Computed values

In substituting for Sn in TiSnS2Se2 in P3m1 (1 in 4) was studied in PBE+D3(BJ), where its substitution energy equals 0.4 eV.
ε-FeSi-type nickel monosilicide(001) (4.5 Å slab) was studied in PBEsol, where its surface energy equals 1.2 J/m2.
Mg2Zn(001) in C2/c (5.0 Å slab) was studied in PBE, where its density of states within about 0.2 eV of the Fermi level equals 0.509 states/eV per atom.
The (111) surface of Al2Ru in Fm-3m (13.3 Å film) was studied in LDA, where its surface energy equals 1.5 J/m2.
Within SevenNet-0 (machine-learned potential), cobalt monoselenide(10-10) in P63/mmc (12.3 Å slab) is found to have a surface energy of 0.3 J/m2.
PtPdSe2S2(001) in P21/c (8.4 Å slab) was studied in PBEsol, where its work function equals 5.1 eV.
Within PBE, the (11-20) surface of AgAl in R-3m (8.9 Å film) is found to have a mean distance to the nearest neighbour of 2.755 Å, a distance between the film's outermost nuclei of 7.373 Å and a shortest distance between two atoms of 2.698 Å.
Mercury replacing boron (Hg(B)) in BAl3N4 in P-43m (1 out of 4) was studied in r2SCAN+D4, where its largest spin moment on one atom equals 0.086 μB.
Within PBE, Co2HfSi2 in I4/mmm is found to have a density of states within about 0.2 eV of the Fermi level of 0.497 states/eV per atom.
Within r2SCAN+D3(BJ), AgSe in F-43m is found to have a formation energy of 0.1 eV/atom.
Within LDA, δ-tungsten mononitride(11-20) in P-6m2 (7.1 Å slab) is found to have a density of states within about 0.2 eV of the Fermi level of 0.646 states/eV per atom.
Within PBEsol, the (100) surface of NiFe in C2/m (12.2 Å film) is found to have a surface energy of 2.3 J/m2.
Within r2SCAN, sanmartinite (zinc tungsten oxide) is found to have a calculated band gap of 3.2 eV.
Mn3ZnF8 in P2/m was studied in PBE+U, where its magnetic moment equals 1.2 μB/atom.
Within PET-OMat-S (machine-learned potential), In2NP(11-20) in P3m1 (3.8 Å slab) is found to have a surface energy of 0.4 J/m2.
Sc2AlN3(10-10) in P-3m1 (5.4 Å slab) was studied in PBE, where its calculated smallest direct gap equals 1.862 eV.
Within PBEsol, a neutral P vacancy in a sheet of FePS3 (30-atom cell) is found to have an ionization potential of 5.2 eV.
The neutral aluminum vacancy (V(Al)) (site 4 of 4) in Ga2Al4PAs5 in P3m1 (36-atom supercell) was studied in PBEsol, where its mean outward shift of the defect site's first shell of neighbours equals -0.243 Å and its largest shift of a host atom equals 0.273 Å.
Within PET-MAD-S 1.6 (machine-learned potential), HfSn3S5Se2Te in P1 is found to have a formation energy of -0.7 eV/atom.
Na2In3Pb3 in Pmmm was studied in r2SCAN, where its density of states within about 0.4 eV of the Fermi level equals 0.469 states/eV per atom.
The (001) surface of Ni3Al4 in C2/m (9.1 Å film) was studied in PBE, where its work function equals 4.4 eV.
A thin film exposing the (100) face of dimanganese arsenide (roughly 7 Å in thickness, outermost Mn sites occupied by Fe) was studied in PW91, where its magnetic moment equals 1.7 μB/atom.
HfTiN2(110) in P4/mmm (8.8 Å slab) was studied in PBEsol, where its density of states within about 0.2 eV of the Fermi level equals 0.451 states/eV per atom.
Within MEAM (force field), MnFeNi2(110) in Pmmm (8.1 Å slab) (remark: not the ground state) is found to have a surface energy of 1.7 J/m2.
germanium monotelluride(001) in Pnma (4.3 Å slab) was studied in PBE, where its mean distance to the nearest neighbour equals 2.789 Å, its distance between the film's outermost nuclei equals 2.313 Å and its shortest distance between two atoms equals 2.789 Å.
Ti4Al2CN(10-10) in P-3m1 (5.2 Å slab) was studied in PBEsol, where its calculated band gap equals 0.0 eV.
Sc3InN4 in P2/c was studied in r2SCAN, where its mean distance from In to its 6 nearest neighbours equals 2.326 Å.
Tantalum replacing niobium (Ta(Nb)) in NbWS2Se2 in P-6m2 (1 out of 4) was studied in vdW-DF-cx (remark: doubtful: it includes the strain energy of another functional's geometry), where its substitution energy equals 0.1 eV.
Zn4SeS3 in P-43m was studied in PBEsol, where its density equals 4.532 g/cm³, its mean distance to the nearest neighbour equals 2.341 Å, its lattice constant a equals 5.429 Å, its mean distance from S to its 4 nearest neighbours equals 2.331 Å and its mean distance from Se to its 4 nearest neighbours equals 2.413 Å.
Within HSE06, titanium replacing zirconium (Ti(Zr)) in ZrSeF2 in P4/mmm (1 out of 8) is found to have a calculated widest gap near the Fermi level of 0.875 eV and a calculated gap between filled and empty levels of 0.875 eV.
Within PET-OMat-S (machine-learned potential), 1T'-TaTe2 in C2/m is found to have a formation energy of -0.4 eV/atom.
Within PET-OMat-S (machine-learned potential), dicesium zinc tetrachloride in P21/m is found to have a bulk modulus of 6 GPa.